At the SevenNet-l3i5+D3(BJ) (machine-learned potential) level, CsAcTeSe (R3m) shows a modulus of rigidity (Hill average) of 11.61 GPa, a VRH Young's modulus of 30.26 GPa, an elastic modulus C11 of 40.17 GPa, an elastic modulus C12 of 20.11 GPa, an elastic modulus C13 of 17.00 GPa and an elastic modulus C33 of 42.00 GPa.